{"formula": "cubic aluminium arsenide", "case": "(110) surface plane, 10.0 Å slab", "xc": "PBEsol", "IP [eV]": 5.4, "observed": "AlAs (F-43m): ionisation energy 6 eV"}
{"formula": "In2Ga2AlP5", "sg": "R3m", "case": "(11-20) surface, 7.9 Å film", "xc": "PBEsol", "IP [eV]": 5.4}
{"formula": "hexagonal ordered Si0.5Sn0.5", "sg": "P6_3mc", "case": "(10-10) surface plane, slab thickness 7.4 Å, H-passivated", "xc": "PBE", "IP [eV]": 4.6}
{"formula": "alpha-cristobalite silicon dioxide", "case": "(001) surface plane, 8.8 Å slab", "xc": "HSE06", "IP [eV]": 9.3, "observed": "SiO2 (amorphous): ionisation energy 9.4 eV"}
{"formula": "tetragonal Sr2ZrSnO6", "sg": "P4/mbm", "case": "(100) surface plane, 5.8 Å slab", "xc": "PBE", "IP [eV]": 5.4}
{"formula": "gallium(III) arsenide", "case": "(110)-cut slab, slab thickness of about 8 Å", "xc": "HSE06@PBE", "IP [eV]": 5.3}
{"formula": "rhombohedral CaMgGe2Si2", "sg": "R3m", "case": "(11-20) surface plane, 7.7 Å slab", "xc": "PBE", "IP [eV]": 4.0}
{"formula": "rhombohedral BiSbSe2Te", "sg": "R3m", "case": "two-dimensional crystal, thickness 1 layer", "xc": "PBEsol+D3(BJ)", "IP [eV]": 5.5}
{"formula": "hexagonal trilithium phosphide", "sg": "P6_3/mmc", "case": "(11-20) surface plane, 10.6 Å slab", "xc": "rev-vdW-DF2", "IP [eV]": 4.3}
{"formula": "trigonal Mg6S3Te2Se", "sg": "P31m", "case": "(10-10) surface plane, 6.4 Å slab", "xc": "PBEsol+D3(BJ)", "IP [eV]": 5.9}
{"formula": "monoclinic ordered GeSe0.5Te0.5", "sg": "P2_1/m", "case": "two-dimensional crystal, 2L", "xc": "r²SCAN+rVV10", "IP [eV]": 4.4}
{"formula": "monoclinic AgAlSSe", "sg": "Cc", "case": "(010) surface plane, 8.2 Å slab", "xc": "PBEsol", "IP [eV]": 5.8}